{"compound": "solid Sn(C8H4F13S)4 (C8H4F13S has SMILES FC(F)(F)C(F)(F)C(F)(F)C(F)(F)C(F)(F)C(F)(F)CC[S-])", "system": "crystal of discrete molecules packed in C2/c, 2 f.u. in the primitive cell", "method": "rev-vdW-DF2", "average length of the Sn–S bonds [Å]": 2.433, "shortest intermolecular fluorine–hydrogen contact distance [Å]": 2.36, "shortest S···S contact between neighboring molecules [Å]": 3.57, "shortest F···F contact between neighboring molecules [Å]": 2.71, "shortest intermolecular tin–sulfur contact distance [Å]": 4.17}